DFT results

Within rVV10, YBiO2I2 in P4mm is found to have a lowest optical phonon at the zone centre (negative if imaginary) of 48.14 cm⁻¹.